1. cyclo[C(C(C)(CH$_3$))CHCHC(CH$_2$)CHCH](ads) → cyclo[C(C(C)(CH$_2$))CHCHC(CH$_2$)CHCH](ads) + H(ads) on Ru(0001): harmonic transition-state theory on r2SCAN+rVV10//rev-vdW-DF2 (remark: the same calculation in rev-vdW-DF2 missed its lab check on barriers) log10(k$_f$/s⁻¹) at 200 °C 5.6, log10(k$_f$/s⁻¹) at 300 °C 6.9, log10(k$_f$/s⁻¹) at 400 °C 7.7, log10 k$_b$ (s⁻¹ per site, unit coverages) at 300 °C 6.5